Simulation summary

crystal & system & functional & remark & result \\
\hline
CH3C(CH)OH adsorbed on Al/Ru-terminated RuAl(110) & - & r2SCAN+rVV10//rev-vdW-DF2 & the same calculation in rev-vdW-DF2 missed its lab check; the slab's lower magnetic state isn't used & energy of formation from CH$_4$(g), H$_2$O(g) and H$_2$(g) 2.40 eV \\
CH$_3$O adsorbate on Ru(10-15) with a preadsorbed Me-amd density of 2.4 nm⁻² & 1.69 nm² cell, Me-amd: N,N'-dimethylacetamidinate & r2SCAN+rVV10//rev-vdW-DF2 & the same calculation in rev-vdW-DF2 missed its lab check on clean surfaces & energy of formation from CH$_4$(g), H$_2$O(g) and H$_2$(g) 0.42 eV \\
Ni(CH2CHCH2)Cp adsorbed on Si-terminated NiSi2(111) precovered with 5.2 CH3 per nm² & 1.15 nm² cell & rev-vdW-DF2 & this method missed its lab check on clean surfaces & E$_f$ vs. gas-phase Ni(CH2CHCH2)Cp -0.72 eV; adsorption energy relative to that on the clean surface (positive = destabilized) 1.00 eV \\
Si-terminated (10-11) slab of hexagonal MoSi$_2$ with adsorbed cyclic CCHCHCHCH & - & RPBE//rev-vdW-DF2 & the same calculation in rev-vdW-DF2 missed its lab check & formation energy relative to CH$_4$(g) and H$_2$(g) 6.74 eV \\
Al vacancy near the Si$_3$N$_4$/polar-Al$_{0.25}$Ga$_{0.75}$N interfaces & 3.9 Å into the Al0.25Ga0.75N from interface 2, the N face, (000-1), of Al0.25Ga0.75N against Si3N4, at a site bonded to 4 N, Fermi level at the VBM of Al0.25Ga0.75N, against fcc Al & HSE06 & one site in one model; the defect moves or rebonds away from this site; a hybrid's energy for a metal is a doubtful reference; not checked against measurements & formation energy (q = +3) 6.29 eV; formation energy (q = +2) 7.40 eV \\
HCOO adsorbed on Mo(321) precovered with 2.4 (Cp) per nm² & 1.67 nm² cell & optB88-vdW//rev-vdW-DF2 & the same calculation in rev-vdW-DF2 missed its lab check on clean surfaces; the layer has a lower arrangement that the search missed & energy of formation from H$_2$O(g), CH$_4$(g) and H$_2$(g) -0.48 eV \\
O vacancy near the Al$_2$O$_3$/As-terminated GaAs(001) interface & 2.2 Å into the amorphous Al2O3 from interface 1, the upper As-terminated (001) face of GaAs against Al2O3, at a site bonded to 4 Al, Fermi level at the VBM of GaAs, against O2 molecules & HISS & one site in one model; a nearby site is lower; a lower state of another sort isn't counted; includes a wider rearrangement of the stack; not converged with the cell's size; a lower structure may be missing; not checked against measurements & formation energy (q = +2) 5.52 eV \\
an O vacancy holding one H in amorphous In-Nb oxide (In:Nb = 5:1) & mean over sites, Fermi level at the conduction band minimum, against ½O2 and ½H2 & HSE06 & a learned potential made the glass; not checked against measurements; single trapped electrons weren't searched, and may be lower in hybrids; some of its traps are shallow in r2SCAN, and may ionise in a larger cell & defect formation energy, q = -1 4.41 eV \\
Ni(CH3CH(CH2)CH3)Cl adsorbed on Al-terminated Ni2Al3(10-11) & - & r2SCAN+rVV10//rev-vdW-DF2 & the same calculation in rev-vdW-DF2 missed its lab check & ΔE$_{form}$ (ref. Ni(s), CH$_4$(g), HCl(g), H$_2$(g)) -0.20 eV \\
O interstitial near the amorphous HfO$_2$/amorphous In$_2$O$_3$ interface & d = 1.4 Å from interface 1 (a-In$_2$O$_3$ side), In_2O_1 neighbour shell at q = +2, In_4 at q = -2, E$_F$ = E$_V$ of a-In$_2$O$_3$, O$_2$ molecule reservoir & HISS & one site in one model; not converged with the cell's size; not checked against measurements & formation energy (q = -1) 3.51 eV; formation energy (q = -2) 5.14 eV \\
interstitial O in amorphous InGaZnO4 of low density (5.53 g/cm³) & at a site where it rests at charge 0 as a peroxide ion, with O bonded to Zn at 1.96 Å, In at 2.13 Å, and O bonded to In at 2.18 Å, In at 2.24 Å, In at 2.33 Å, Fermi level at the conduction band minimum, against ½O2 & r²SCAN & a learned potential made the glass; not checked against measurements, and a related check on crystals missed; one site in one model; includes a lasting rearrangement of the glass & defect formation energy, q = -2 -1.10 eV \\
interstitial H near the interface of SiO2 on relaxed Si0.25Ge0.75(001) & 8.6 Å into the Si0.25Ge0.75 from interface 1, bonded to 1 Ge + 1 Si at charge +1, bonded to 1 Si at charge -1, Fermi level at the VBM of Si0.25Ge0.75, against H2 molecules & HISS & one site in one model; not checked against measurements & formation energy (q = +1) 1.01 eV; formation energy (q = 0) 1.82 eV; formation energy (q = -1) 2.10 eV \\
CH$_2$CH$_2$I on the (111) surface of rhodium precovered with 9.9 CO species per nm² & 1.01 nm² surface supercell & r2SCAN+rVV10//rev-vdW-DF2 & the same calculation in rev-vdW-DF2 missed its lab check on clean surfaces; the slab's lower magnetic state isn't used & energy of formation from CH$_4$(g), HI(g) and H$_2$(g) 1.37 eV \\
O_i point defect near the SiO$_2$-on-Si$_3$N$_4$ interface & 1.4 Å deep into amorphous Si$_3$N$_4$ (interface 2), Q = +2 bonded to 2 Si, Q = -2 bonded to 2 Si, Fermi level at the valence band maximum of the amorphous Si$_3$N$_4$, with respect to O$_2$ molecules & r²SCAN & one site in one model; not checked against measurements & formation energy (q = 0) -0.12 eV \\
V_N near the Si$_2$N$_2$O/Si(001) interface & 2.4 Å into the a-Si$_2$N$_2$O layer from interface 1, bonded to 3 Si, E$_F$ at E$_V$(Si), reference: N$_2$ molecules & HSE06 & one site in one model; the defect moves or rebonds away from this site; not checked against measurements & formation energy (q = +1) 2.43 eV \\
interstitial Cl in amorphous In-Ga-Zn oxide (In:Ga:Zn = 2:1:2) & at a site where it rests at charge -1 as a chloride ion, with Cl bonded to Zn at 2.36 Å, Zn at 2.46 Å, In at 2.64 Å, Fermi level at the conduction band minimum, against ½Cl2 & HSE06 & a learned potential made the glass; not checked against measurements; one site in one model & defect formation energy, q = -1 -0.24 eV \\